Computed values

Compound; Case; Theory; Remark; per-cell infrared absorption intensity for light polarized normal to the surface [km/mol]
(101)-oriented alpha-cristobalite SiO2 with 4.9 Q3 Si-OH surface sites per nm²; "band of the antisymmetric C-H stretch of CH2 bonded to two C (mixed with the antisymmetric C-H stretch of CH3 bonded to C; antisymmetric C-H stretch of CH2 bonded to C and Si; one mode per cell) at the reacting site after the step O-H* + Si(nPr)(OMe)3 → O-Si(nPr)(OMe)2* + MeOH, cell area 1.6 nm²"; DFT-PBEsol; "not checked against measurements; the product may have lower forms"; 0.6